First-principles data

Calculations on V2TiN (P4/nmm) with r2SCAN yield an enthalpy of formation of -1.01 eV/atom.
With r2SCAN, we obtain for Nb2LiS4 (P-3m1) an enthalpy of formation of -1.38 eV/atom.
Calculations on BeZnTe2 (Pna21) with r2SCAN+rVV10 yield an enthalpy of formation of -0.49 eV/atom.
Calculations on SnBi32Ca15O64 (C2/m) with r2SCAN+rVV10 yield an enthalpy of formation of -1.85 eV/atom.
With r2SCAN, we obtain for NiAs-type CoSb (P63/mmc) an enthalpy of formation of -0.03 eV/atom. Experimentally, it has a formation enthalpy of -41.8 kJ/mol (γ).
Calculations on CsSbSe2 (P21/c) with r2SCAN+rVV10 yield an enthalpy of formation of -0.85 eV/atom.
With r2SCAN, we obtain for ZrHf24Ge7O64 (P-42m) an enthalpy of formation of -3.35 eV/atom.
With rev-vdW-DF2, we obtain for Ho2Te5 (Cmcm) an enthalpy of formation of -1.03 eV/atom.